First-principles data

interstitial H near the interface of amorphous Al2O3 on amorphous InGa3Zn2O8, 0.6 Å into the amorphous InGa3Zn2O8 from interface 1, bonded to 1 O at charge +1, bonded to 1 Ga + 1 Zn at charge -1 by r²SCAN (remark: one site in one model; one charge is only metastable; the H stays a proton, with its electrons on the stack's own atoms; not converged with the cell's size; the same calculation in HSE06 missed its lab check) => transition level above valence band of amorphous InGa3Zn2O8 (+1/0) 4.42 eV
V_Ga + H near the interface of an amorphous HfO2 film on amorphous InGa3Zn2O8, d_int = 3.0 Å (in a-InGa3Zn2O8, from interface #1) by TASK (remark: one site in one model; a metastable level in HSE06; includes a wider rearrangement of the stack; the same calculation in HSE06 missed its lab check) => transition level above valence band of amorphous InGa3Zn2O8 (0/-1) 1.22 eV